DFT results

| Compound | Symmetry | Case | Functional | Lattice thermal conductivity along the a axis within a single 100 nm grain [W/m-K] | κ<sub>L</sub> along b in a single 100 nm grain [W/m-K] | Single-grain lattice thermal conductivity κ<sub>l</sub> (c axis, 100 nm grain) [W/m-K] |
|---|---|---|---|---|---|---|
| La<sub>2</sub>BaSe<sub>4</sub> | Cmcm | at 600 K | r2SCAN+rVV10 | 0.76 | 0.61 | 0.55 |
| GaZnAsS | R3m | at 300 K | r²SCAN | 8.4 | 8.4 | 7.6 |